Computed values

Crystal, System, Functional, Remark, "E_B(O 1s) − ⟨E_B(O 1s, defect-free film)⟩ [eV]"
a-InGaZnO₄ at a low density of 5.24 g/cm³, "O atom (neighbours In at 2.06 Å (which has 5 O), In at 2.06 Å (6 O), In at 2.14 Å (5 O), In at 2.64 Å (6 O)), sample 3, generated by quenching, no defect introduced", HSE06 ΔSCF on r2SCAN geometries, not checked against measurements; a learned potential made the glass, -0.35